DFT results

surface-fluorinated bixbyite In2O3(111) (F coverage: 10.1 atoms/nm²), etch step *InF4 + *O + HF(g) + HF(g) → *InF4-F + *O-H + HF(g) (HF splitting its H-F bond over InF4 and O, with a second HF as the proton's relay), lateral cell area of 1.78 nm² | RPBE//r²SCAN+rVV10 (remark: not checked against measurements; other bonds change too; the surface has many forms, and lower ones may exist) | initial-state coadsorption energy E_coads for both molecules (negative values indicate binding): -0.62 eV
amorphous ternary oxide containing gallium and zinc in a mole ratio of 1 to 5, Ga atom (bonded to 4 O; 3.82 Å from the defect) at an O vacancy holding two H (charge +2; as one H on metal and a hydroxyl; the missing O was bonded to 2 Ga and 1 Zn; nearest metals Ga at 1.4 Å, Zn at 1.9 Å, Ga at 2.3 Å, Zn at 3.6 Å and Zn at 3.6 Å) | r²SCAN (remark: not checked against measurements; a learned potential made the glass; includes a lasting rearrangement of the glass; without the cell's charged background, about 0.2 eV higher per unit of positive charge; with the core hole its sign may differ) | initial-state chemical shift of the Ga 1s binding energy from its mean in the defect-free film: 0.22 eV | initial-state ΔBE(Ga 1s) vs. the same atom without the defect: -0.02 eV
H2 adsorbed on Ru(0001) precovered with 2.5 (EtCp) per nm², 1.59 nm² cell | rev-vdW-DF2 (remark: this method missed its lab check on clean surfaces; an adsorbed state may be short-lived; only a state on top of the layer, and a chemisorbed one may have been missed) | surface binding energy of the adsorbate, Eb (negative if bound): -0.11 eV
polar orthorhombic (Pca21) HfO2 with Ce on 6.25% of the cation sites, with the dopants filling adjacent cation planes in turn, normal to the polar phase's c axis, stress-free, Hf30Ce2O64 cell, lowest unconstrained path found for polarization reversal in 32 formula units | PBEsol (remark: not checked against measurements) | transition-state energy for polarization switching, relative to the initial polar state: 61.9 meV per formula unit
aqueous-phase [Mn(NH3)3(H2O)3]2+, octahedral, S = 5/2 | B3LYP-D4/C-PCM with no outer waters | highest harmonic vibrational frequency: 3836 cm^-1
gas-phase dissociative electron attachment e⁻ + TeMeBr → TeMe⁻ + Br | PBE0-D3(BJ)//ωB97X-D3(BJ) (remark: not checked against measurements) | thermochemical threshold Eth(0 K): 0.60 eV
etch reaction in which H3PO4 in water breaks the Zn-O bond of Zn(OH)(H2O)2-OZn(OH)(H2O)2 (a cluster mimicking IGZO, ITO or another oxide of In, Ga, Zn or Sn), 3 additional explicit water molecules, 1 M etchant, pathway in which the metal first binds the incoming group | ωB97M-V/SMD//B3LYP-D4 (remark: this method missed its lab check; the metal has fewer neighbors than in many solids, so may react far more easily than its film; the metal may hold too few waters; ωB97M-V's barriers on metals are below measured ones; forms with a further bridge, which can be much lower, were left out) | largest free energy barrier at 25 °C measured from the reactants or any preceding minimum: 31.5 kJ/mol | per-bond log10 TST rate (rate in s⁻¹) for 1 M etchant at T = 25 °C: 7.3
amorphous HfO2 with 6.7 OH/nm², MoO2Br2 adsorbed, lateral cell area: 1.19 nm² | transition-state theory on optB88-vdW//r²SCAN+rVV10 (remark: not checked against measurements; one patch of a glass that a learned potential made) | Arrhenius activation energy of molecular desorption at 250 °C: 1.65 eV | log10 k_des (k_des in s⁻¹) for desorption of the intact molecule at 150 °C: -1.3 | log10 k_des (k_des in s⁻¹) for desorption of the intact molecule at 250 °C: 2.4 | log10 k_des (k_des in s⁻¹) for desorption of the intact molecule at 350 °C: 5.0 | log10 k_des (k_des in s⁻¹) for desorption of the intact molecule at 450 °C: 6.8
low-density amorphous InGaZnO4 (5.53 g/cm³), In atom (neighbours O at 2.10, 2.12, 2.16, 2.20 and 2.25 Å; nearest metal Ga at 2.95 Å; 2.52 Å from the defect) at an O vacancy (charge +1; the missing O was bonded to 2 In and 1 Ga; nearest metals Ga at 1.9 Å, In at 1.9 Å, In at 2.5 Å, Zn at 3.2 Å and In at 3.5 Å) | r²SCAN (remark: a learned potential made the glass; this form is never the stable one in HSE06) | s contribution to the local spin moment in the PAW sphere: 0.001 electrons | spin-up minus spin-down p occupancy of the atom's PAW sphere: 0.000 electrons | d-projected spin population within the atomic PAW sphere: 0.001 electrons
TiP in P6_3/mmc, No. 194 | r²SCAN+rVV10//rev-vdW-DF2 (remark: not checked against measurements) | ΔGf(200 °C) in the harmonic approximation, relative to solid Ti and black P: -1.314 eV/atom | ΔGf(300 °C) in the harmonic approximation, relative to solid Ti and black P: -1.308 eV/atom | ΔGf(400 °C) in the harmonic approximation, relative to solid Ti and black P: -1.302 eV/atom
reaction between surface-bound TaNBr3 and one hydrogen adatom to give TaNBr2 and HBr, both adsorbed, on the N-terminated (10-11) face of epsilon-phase TaN | rev-vdW-DF2 (remark: this method missed its lab check; only an estimate, as no saddle converged) | activation energy relative to the separately adsorbed reactants: 2.38 eV
Cu in place of one Al atom 4.9 Å below the Al/Sc-terminated Al3Sc(111) surface | rev-vdW-DF2 | Cu height above the topmost atoms of the clean surface: -4.95 angstrom | off-site displacement of Cu: 0.04 angstrom | Cu–Al nearest-neighbour distance: 2.81 angstrom | Cu–Sc nearest-neighbour distance: 2.91 angstrom | net Bader charge of Cu: -0.90 e | maximum displacement of the host atoms: 0.09 angstrom